First-principles data

Q: What does r2SCAN+rVV10 give for Pm-3m TbMg(110) on R-3 TiNb<sub>3</sub>O<sub>6</sub>(10-11)?
A: The minimum interfacial distance is 2.21 Å and the interface dipole barrier is -0.39 eV.

Q: What does r2SCAN+rVV10 give for Pm-3m LaZn(100) on P4/n SrBr<sub>2</sub>(001)?
A: The minimum interfacial distance is 2.61 Å and the interface dipole barrier is 0.19 eV.

Q: What does r2SCAN+rVV10 give for Fm-3m LaMg<sub>3</sub>(110) on P4<sub>2</sub>/nmc ZrO<sub>2</sub>(100)?
A: The minimum interfacial distance is 2.12 Å and the interface dipole barrier is 1.20 eV.

Q: What does r2SCAN+rVV10 give for Im-3m Ra(110) on F-43m AlSb(110)?
A: The minimum interfacial distance is 3.34 Å and the interface dipole barrier is -2.12 eV.

Q: What does r2SCAN+rVV10 give for R-3c LaCuO<sub>3</sub>(10-14) on Fd-3m La<sub>2</sub>Zr<sub>2</sub>O<sub>7</sub>(110)?
A: The minimum interfacial distance is 2.07 Å and the interface dipole barrier is 0.66 eV.

Q: What does r2SCAN+rVV10 give for I4<sub>1</sub>/amd MoB(001) on P4<sub>2</sub>/mnm MgTa<sub>2</sub>O<sub>6</sub>(100)?
A: The minimum interfacial distance is 2.08 Å and the interface dipole barrier is -0.84 eV.

Q: What does r2SCAN+rVV10 give for P4/mbm Nb3B2(100) on I41/a BaAu2O4(101)?
A: The minimum interfacial distance is 1.41 Å and the interface dipole barrier is -0.54 eV.

Task: estimate the r2SCAN+rVV10 result for R-3m PtCoO<sub>2</sub>(01-12) on P3<sub>1</sub>21 BaZnO<sub>2</sub>(01-12).
Answer: minimum interfacial distance 1.95 Å and interface dipole barrier 1.44 eV

Q: What does r2SCAN+rVV10 give for P6<sub>3</sub>/mmc V<sub>2</sub>AlC(0001) on Pnma CuSbS<sub>2</sub>(001)?
A: The minimum interfacial distance is 2.25 Å and the interface dipole barrier is 0.02 eV.

Q: What does r2SCAN+rVV10 give for P-4m2 AlInP2(001) [zincblende (100)] on I-42d ZnGeAs2(100), fit 3?
A: The minimum distance across the interface is 2.33 Å.

Q: What does r2SCAN+rVV10 give for P63/mmc Hf(10-10) on C2/m As2Te3(100)?
A: The minimum interfacial distance is 2.61 Å and the interface dipole barrier is -0.22 eV.

Q: What does r2SCAN+rVV10 give for P4/mmm TiAl(001) on I4<sub>1</sub>/amd HfSiO<sub>4</sub>(100)?
A: The minimum interfacial distance is 1.93 Å and the interface dipole barrier is 0.51 eV.